Computed values

crystal; system; method; remark; ¹¹⁵In quadrupole coupling C_Q (eQV_zz/h) [MHz]; electric field gradient asymmetry parameter
amorphous InGaZnO4 of low density (5.53 g/cm³); "In atom (with a share of the trapped electrons; neighbours O at 2.11, 2.17, 2.21 and 2.54 Å; nearest metal Zn at 2.73 Å; 1.75 Å from the defect) at an O vacancy holding one H (charge -1; as H on metal; the missing O was bonded to 3 In and 1 Ga; nearest metals Zn at 1.4 Å, In at 1.8 Å, In at 2.3 Å, Ga at 3.0 Å and Ga at 3.5 Å)"; r2SCAN; "such values missed their lab check, which had only other elements; a learned potential made the glass; metals trap two of the electrons, and in HSE06 such forms are almost never as stable as charge +1; includes a lasting rearrangement of the glass"; -284; 0.32